Simulation summary

HSE06 run on CuZn2AlSe4 [No. 121] finished: complexity factor of the holes in HSE06 = 0.9, hole mass in HSE06, in the lightest direction = 0.65 mₑ, hole mass in HSE06, in the heaviest direction = 0.91 mₑ, least vertical distance from the holes' band to the next, near its edge, in HSE06 = 0.04 eV, assured complexity factor of the holes in HSE06 = 0.9, assured density-of-states mass of the holes in HSE06 = 0.75 mₑ
HSE06 run on Ag2BeSiS4 [No. 82] finished: complexity factor of the holes in HSE06 = 3.2, hole mass in HSE06, in the lightest direction = 0.97 mₑ, hole mass in HSE06, in the heaviest direction = 1.95 mₑ, least vertical distance from the holes' band to the next, near its edge, in HSE06 = 0.26 eV, assured complexity factor of the holes in HSE06 = 3.2, assured density-of-states mass of the holes in HSE06 = 2.53 mₑ
HSE06 run on stannite-type Cu2ZnGeS4 finished: complexity factor of the holes in HSE06 = 1.8, hole mass in HSE06, in the lightest direction = 0.81 mₑ, hole mass in HSE06, in the heaviest direction = 0.83 mₑ, least vertical distance from the holes' band to the next, near its edge, in HSE06 = 0.02 eV, assured complexity factor of the holes in HSE06 = 1.8, assured density-of-states mass of the holes in HSE06 = 1.21 mₑ
HSE06 run on Cd3ZnTe4 [No. 215] finished: complexity factor of the holes in HSE06 = 1.9, hole mass in HSE06, in the lightest direction = 0.54 mₑ, hole mass in HSE06, in the heaviest direction = 0.54 mₑ, least vertical distance from the holes' band to the next, near its edge, in HSE06 = 0.00 eV, assured complexity factor of the holes in HSE06 = 1.9, assured density-of-states mass of the holes in HSE06 = 0.83 mₑ
HSE06 run on CuGa2AsTe2 [I-4m2] finished: complexity factor of the holes in HSE06 = 0.7, hole mass in HSE06, in the lightest direction = 0.31 mₑ, hole mass in HSE06, in the heaviest direction = 0.50 mₑ, least vertical distance from the holes' band to the next, near its edge, in HSE06 = 0.11 eV, assured complexity factor of the holes in HSE06 = 0.7, assured density-of-states mass of the holes in HSE06 = 0.28 mₑ
HSE06 run on Hg3BeSe4 [No. 121] finished: complexity factor of the holes in HSE06 = 0.7, hole mass in HSE06, in the lightest direction = 0.56 mₑ, hole mass in HSE06, in the heaviest direction = 0.69 mₑ, least vertical distance from the holes' band to the next, near its edge, in HSE06 = 0.08 eV, assured complexity factor of the holes in HSE06 = 0.7, assured density-of-states mass of the holes in HSE06 = 0.46 mₑ
HSE06 run on Cd8Te7S [No. 216] finished: complexity factor of the holes in HSE06 = 1.9, hole mass in HSE06, in the lightest direction = 0.54 mₑ, hole mass in HSE06, in the heaviest direction = 0.54 mₑ, least vertical distance from the holes' band to the next, near its edge, in HSE06 = 0.00 eV, assured complexity factor of the holes in HSE06 = 1.9, assured density-of-states mass of the holes in HSE06 = 0.83 mₑ
HSE06 run on Cu4CdZnSi2S8 [No. 111] finished: complexity factor of the holes in HSE06 = 1.6, hole mass in HSE06, in the lightest direction = 1.01 mₑ, hole mass in HSE06, in the heaviest direction = 1.05 mₑ, least vertical distance from the holes' band to the next, near its edge, in HSE06 = 0.02 eV, assured complexity factor of the holes in HSE06 = 1.5, assured density-of-states mass of the holes in HSE06 = 1.38 mₑ
HSE06 run on chalcopyrite BeSnP2 finished: complexity factor of the holes in HSE06 = 1.2, hole mass in HSE06, in the lightest direction = 0.39 mₑ, hole mass in HSE06, in the heaviest direction = 0.44 mₑ, least vertical distance from the holes' band to the next, near its edge, in HSE06 = 0.06 eV, assured complexity factor of the holes in HSE06 = 1.2, assured density-of-states mass of the holes in HSE06 = 0.45 mₑ
HSE06 run on Ag2MgGeTe4 [No. 121] finished: complexity factor of the holes in HSE06 = 0.7, hole mass in HSE06, in the lightest direction = 0.42 mₑ, hole mass in HSE06, in the heaviest direction = 0.60 mₑ, least vertical distance from the holes' band to the next, near its edge, in HSE06 = 0.11 eV, assured complexity factor of the holes in HSE06 = 0.7, assured density-of-states mass of the holes in HSE06 = 0.36 mₑ
HSE06 run on chalcopyrite BeGeP2 finished: complexity factor of the holes in HSE06 = 1.7, hole mass in HSE06, in the lightest direction = 0.42 mₑ, hole mass in HSE06, in the heaviest direction = 0.47 mₑ, least vertical distance from the holes' band to the next, near its edge, in HSE06 = 0.02 eV, assured complexity factor of the holes in HSE06 = 1.7, assured density-of-states mass of the holes in HSE06 = 0.62 mₑ
HSE06 run on SrSnS3 [No. 62] finished: complexity factor of the holes in HSE06 = 6.4, hole mass in HSE06, in the lightest direction = 0.60 mₑ, hole mass in HSE06, in the heaviest direction = 47.46 mₑ, least vertical distance from the holes' band to the next, near its edge, in HSE06 = 0.00 eV, assured complexity factor of the holes in HSE06 = 6.4, assured density-of-states mass of the holes in HSE06 = 3.21 mₑ